r2SCAN+rVV10 gives SrBNCl2 (space group P3m1) (remark: no self-trapped carrier was found) an E<sub>ST</sub> (hole) of 0.00 eV.
r2SCAN+rVV10 gives SrTiO3 (space group R-3c) an E<sub>ST</sub> (hole) of 0.19 eV and a depth of the in-gap state of the self-trapped hole of 0.95 eV.
r2SCAN+rVV10 gives Rb<sub>3</sub>BrCl<sub>2</sub> (space group P4/mmm) an E<sub>ST</sub> (hole) of 0.77 eV and a depth of the in-gap state of the self-trapped hole of 2.43 eV.
DFT (r2SCAN) predicts that ordered Hf<sub>0.5</sub>Ti<sub>0.5</sub>O<sub>2</sub> (space group Cmm2) has an E<sub>ST</sub> (hole) of 0.37 eV and a depth of the in-gap state of the self-trapped hole of 1.65 eV.
r2SCAN+rVV10 gives ScOCl (scandium oxychloride) (space group Pmmn) an E<sub>ST</sub> (hole) of 0.59 eV and a depth of the in-gap state of the self-trapped hole of 1.61 eV.
DFT (r2SCAN) predicts that norbergite-type Al<sub>3</sub>BO<sub>6</sub> has an E<sub>ST</sub> (hole) of 0.87 eV and a depth of the in-gap state of the self-trapped hole of 2.26 eV.
DFT (r2SCAN) gives RbNaTiO3 (space group Cmcm) an E<sub>ST</sub> (hole) of 0.72 eV and a depth of the in-gap state of the self-trapped hole of 2.24 eV.
DFT (r2SCAN) gives RbAlMo2O8 (space group P-3m1) an E<sub>ST</sub> (hole) of 0.37 eV and a depth of the in-gap state of the self-trapped hole of 1.22 eV.
DFT (r2SCAN) predicts that PdRb<sub>2</sub>F<sub>6</sub> (space group Fm-3m) has an E<sub>ST</sub> (hole) of 0.89 eV and a depth of the in-gap state of the self-trapped hole of 1.89 eV.
DFT (r2SCAN) predicts that Na<sub>2</sub>HfO<sub>3</sub> (sodium hafnate) (space group C2/m) has an E<sub>ST</sub> (hole) of 0.91 eV and a depth of the in-gap state of the self-trapped hole of 2.53 eV.
DFT (r2SCAN) gives perovskite KMgF3 (space group Pm-3m) an E<sub>ST</sub> (hole) of 1.34 eV, a depth of the in-gap state of the self-trapped hole of 4.05 eV and a self-trapped hole (STH) migration energy of 0.08 eV.
DFT (r2SCAN) gives RbHS (rubidium hydrogen sulfide) (space group Pnma) an E<sub>ST</sub> (hole) of 0.78 eV and a depth of the in-gap state of the self-trapped hole of 2.48 eV.
DFT (r2SCAN) predicts that ordered Ba<sub>0.2</sub>Sr<sub>0.8</sub>O (space group I4/m) (remark: no self-trapped carrier was found) has an E<sub>ST</sub> (hole) of 0.00 eV.
DFT (r2SCAN) predicts that cubic sodium chlorate has an E<sub>ST</sub> (hole) of 1.08 eV and a depth of the in-gap state of the self-trapped hole of 2.63 eV.
DFT (r2SCAN) gives TiAlCsO<sub>4</sub> (space group F-43m) an E<sub>ST</sub> (hole) of 0.48 eV and a depth of the in-gap state of the self-trapped hole of 1.11 eV.
r2SCAN+rVV10 predicts that TlSbF<sub>6</sub> (thallium hexafluoroantimonate) (space group R-3) has an E<sub>ST</sub> (hole) of 0.95 eV and a depth of the in-gap state of the self-trapped hole of 2.46 eV.
r2SCAN+rVV10 gives TiSr<sub>2</sub>SiO<sub>6</sub> (space group Fm-3m) an E<sub>ST</sub> (hole) of 0.18 eV and a depth of the in-gap state of the self-trapped hole of 0.90 eV.
DFT (r2SCAN) predicts that RbBO<sub>2</sub> (rubidium metaborate) (space group R-3c) has an E<sub>ST</sub> (hole) of 0.78 eV and a depth of the in-gap state of the self-trapped hole of 1.93 eV.
DFT (r2SCAN) predicts that Ti<sub>2</sub>PbBaO<sub>6</sub> (space group R3m) has an E<sub>ST</sub> (hole) of 0.15 eV and a depth of the in-gap state of the self-trapped hole of 0.83 eV.
DFT (r2SCAN) predicts that InNa<sub>5</sub>O<sub>4</sub> (space group Pmmn) has an E<sub>ST</sub> (hole) of 0.54 eV and a depth of the in-gap state of the self-trapped hole of 1.46 eV.
DFT (r2SCAN) predicts that CsBi2F7 (space group Immm) has an E<sub>ST</sub> (hole) of 0.78 eV, a depth of the in-gap state of the self-trapped hole of 2.11 eV and a self-trapped hole (STH) migration energy of 0.26 eV.
DFT (r2SCAN) predicts that Sr<sub>2</sub>BaSiO<sub>5</sub> (space group I4/mcm) has an E<sub>ST</sub> (hole) of 0.51 eV and a depth of the in-gap state of the self-trapped hole of 1.59 eV.
DFT (r2SCAN) gives fluoroperovskite cesium calcium fluoride an E<sub>ST</sub> (hole) of 1.48 eV and a depth of the in-gap state of the self-trapped hole of 4.35 eV.
DFT (r2SCAN) gives GaCuCl<sub>4</sub> (space group P-42c) an E<sub>ST</sub> (hole) of 0.63 eV and a depth of the in-gap state of the self-trapped hole of 1.23 eV.
DFT (r2SCAN) predicts that Sc<sub>2</sub>AgNaO<sub>4</sub> (space group P-3m1) (remark: no self-trapped carrier was found) has an E<sub>ST</sub> (hole) of 0.00 eV.
DFT (r2SCAN) predicts that KVF<sub>6</sub> (potassium hexafluorovanadate(V)) (space group R-3m) has an E<sub>ST</sub> (hole) of 1.46 eV and a depth of the in-gap state of the self-trapped hole of 3.41 eV.
DFT (r2SCAN) gives rock-salt barium monoxide (space group Fm-3m) an E<sub>ST</sub> (hole) of 0.15 eV and a depth of the in-gap state of the self-trapped hole of 1.07 eV.
DFT (r2SCAN) gives Cs2TiF6 (space group P-3m1) an E<sub>ST</sub> (hole) of 1.74 eV, a depth of the in-gap state of the self-trapped hole of 3.95 eV and a self-trapped hole (STH) migration energy of 0.15 eV.
DFT (r2SCAN) predicts that YBO<sub>3</sub> (yttrium borate) (space group R-3c) has an E<sub>ST</sub> (hole) of 0.78 eV and a depth of the in-gap state of the self-trapped hole of 2.04 eV.
r2SCAN+rVV10 predicts that SnRbBr<sub>2</sub>Cl (space group Pnma) has an E<sub>ST</sub> (hole) of 0.88 eV and a depth of the in-gap state of the self-trapped hole of 2.08 eV.
DFT (r2SCAN) predicts that scheelite-type barium tungstate (space group I4<sub>1</sub>/a) has an E<sub>ST</sub> (hole) of 0.70 eV and a depth of the in-gap state of the self-trapped hole of 2.45 eV.
DFT (r2SCAN) gives spinel dilithium tetrachlorozincate an E<sub>ST</sub> (hole) of 0.88 eV and a depth of the in-gap state of the self-trapped hole of 2.69 eV.